DFT results

HISS run on As dangling bond (backed by two Ga and one As) with added F near the interface of Al2O3 on As-terminated GaAs(001), bottom As-terminated (001) GaAs/Al2O3 interface #2, site 1.2 Å into GaAs (remark: one site in one model; the site was built around H, so may be tight; a lower structure may be missing; the passivant doesn't stay bonded at the defect; the defect moves or rebonds away from this site; its depth differs with its charge; not checked against measurements) finished: binding energy relative to an isolated F atom with the Fermi level at midgap of GaAs (positive = bound) = 4.33 eV, BE w.r.t. free F atom (positive = bound, E_F at GaAs CB edge) = 5.14 eV
r²SCAN run on N vacancy plus F close to the interface between Al2SiO5 and the (0001) face of GaN, Al2SiO5/GaN interface 1, gallium-polar (0001) orientation of the GaN, 1.5 Å into the GaN (remark: one site in one model; the defect moves or rebonds away from this site; not checked against measurements) finished: F binding energy at fixed charge state q = +1 (free-atom reference, positive = bound) = 3.76 eV
HISS run on F-decorated O vacancy near the interface of amorphous HfO2 on amorphous InGaZn4O7, 0.2 Å deep in a-HfO2, measured from interface 1 (remark: one site in one model; the defect moves or rebonds away from this site; a lower structure may be missing; its depth differs with its charge; not checked against measurements) finished: detachment energy of fluorine as a free atom when the Fermi level lies at the valence band edge of amorphous InGaZn4O7 = 1.10 eV, E_b(F) at E_F = midgap of a-InGaZn4O7 (vs. free F atom, E_b > 0 means bound) = 2.80 eV, E_bind of F (isolated-atom reference, positive = stable against loss of the atom), E_F at the amorphous InGaZn4O7 CBM = 4.50 eV
HSE06 run on an N vacancy with added F near the interface of Al2O3 on GaN(0001), 4.1 Å into the GaN from interface 1, the Ga face, (0001), of GaN against Al2O3 (remark: one site in one model; not checked against measurements) finished: F binding energy at fixed charge state q = +2 (free-atom reference, positive = bound) = 6.23 eV, F binding energy at fixed charge state q = +1 (free-atom reference, positive = bound) = 3.91 eV, F binding energy at fixed charge state q = 0 (free-atom reference, positive = bound) = 4.46 eV, F binding energy E_b (free-atom reference, E_F at the GaN VBM, positive = bound) = 5.70 eV, binding energy relative to an isolated F atom with the Fermi level at midgap of GaN (positive = bound) = 5.07 eV, BE w.r.t. free F atom (positive = bound, E_F at GaN CB edge) = 4.27 eV
HSE06 run on O vacancy with added F near the interface of SiO2 on Si0.75Ge0.25(001) strained to Si, 0.4 Å deep in a-SiO2, measured from interface 1 (remark: one site in one model; not checked against measurements) finished: F binding energy at fixed charge state q = +1 (free-atom reference, positive = bound) = 7.32 eV, F binding energy E_b (free-atom reference, E_F at the Si0.75Ge0.25 VBM, positive = bound) = 4.56 eV, binding energy relative to an isolated F atom with the Fermi level at midgap of Si0.75Ge0.25 (positive = bound) = 4.10 eV
HSE06 run on O vacancy with added F near the interface of amorphous SiO2 on β-Ga2O3(-201), 1.0 Å from interface 1 on the β-Ga2O3 side (remark: one site in one model; not checked against measurements) finished: F binding energy at fixed charge state q = +1 (free-atom reference, positive = bound) = 6.70 eV, binding energy (positive if bound) relative to a free F atom (Fermi level at the VBM of β-Ga2O3) = 2.77 eV, binding energy (positive if bound) relative to a free F atom (Fermi level at mid-gap of β-Ga2O3) = 4.87 eV, binding energy (positive if bound) relative to a free F atom (Fermi level at the CBM of β-Ga2O3) = 5.92 eV
HISS run on interfacial N dangling bond backed by two Si and one Ga, with F added, in Si3N4 on the polar faces of Al0.25Ga0.75N, 1.1 Å into amorphous Si3N4 from interface 1 (metal-polar Al0.25Ga0.75N(0001)/Si3N4) (remark: one site in one model; the site was built around H, so may be tight; a lower structure may be missing; a nearby site is lower; a lower state of another sort isn't counted; not checked against measurements) finished: F binding energy at fixed charge state q = 0 (free-atom reference, positive = bound) = 0.63 eV
r²SCAN run on N dangling bond (back-bonded to two Si atoms) with added F near the Si3N4/Si(001) interface, 4.1 Å deep in a-Si3N4, measured from interface 2 (remark: one site in one model; the site was built around H, so may be tight; a lower structure may be missing; not checked against measurements) finished: F detachment energy to a free atom (electron chemical potential at the Si valence band top, positive if bound) = 1.22 eV, binding energy relative to an isolated F atom with the Fermi level at Si midgap (positive = bound) = 0.84 eV, E_b vs. free F atom (E_F = E_C of Si, positive if bound) = 0.46 eV
HISS run on interfacial N dangling bond backed by three Ga, with F added, in SiO2 on the polar faces of GaN, SiO2/GaN interface 2, nitrogen-polar (000-1) orientation of the GaN, 1.1 Å into the GaN (remark: one site in one model; the site was built around H, so may be tight; a lower structure may be missing; the passivant doesn't stay bonded at the defect; the defect moves or rebonds away from this site; not checked against measurements) finished: F binding energy at fixed charge state q = -1 (free-atom reference, positive = bound) = 1.82 eV, BE w.r.t. free F atom (positive = bound, E_F at GaN CB edge) = 3.22 eV
HSE06 run on nitrogen-vacancy–fluorine complex near the interface of Si3N4-capped polar GaN, 5.1 Å deep in a-Si3N4 on Ga-face GaN (0001), interface 1 (remark: one site in one model; includes a wider rearrangement of the stack; not checked against measurements) finished: F binding energy at fixed charge state q = +1 (free-atom reference, positive = bound) = 1.83 eV, F binding energy at fixed charge state q = 0 (free-atom reference, positive = bound) = 1.96 eV, binding energy relative to an isolated F atom with the Fermi level at midgap of GaN (positive = bound) = 4.10 eV, BE w.r.t. free F atom (positive = bound, E_F at GaN CB edge) = 1.85 eV
HSE06 run on SiO2 on Si0.5Ge0.5(001) strained to Si, Si dangling bond (backed by two Si and one Ge, a centre of the Pb family) with added F near the interface, 0.9 Å into the Si0.5Ge0.5 from interface 1 (remark: one site in one model; the site was built around H, so may be tight; a lower structure may be missing; not checked against measurements) finished: F binding energy at fixed charge state q = 0 (free-atom reference, positive = bound) = 5.61 eV, F binding energy E_b (free-atom reference, E_F at the Si0.5Ge0.5 VBM, positive = bound) = 5.61 eV, binding energy relative to an isolated F atom with the Fermi level at midgap of Si0.5Ge0.5 (positive = bound) = 5.55 eV, BE w.r.t. free F atom (positive = bound, E_F at Si0.5Ge0.5 CB edge) = 5.18 eV
HSE06 run on Sn_Ga with added F near the a-HfO2/a-InGaZnO4 interface, 1.1 Å deep in a-InGaZnO4, measured from interface 1 (remark: one site in one model; a lower state of another sort isn't counted; includes a wider rearrangement of the stack; not checked against measurements) finished: F binding energy at fixed charge state q = +1 (free-atom reference, positive = bound) = 2.50 eV, E_bind of F (isolated-atom reference, positive = stable against loss of the atom), E_F at the amorphous InGaZnO4 CBM = 3.64 eV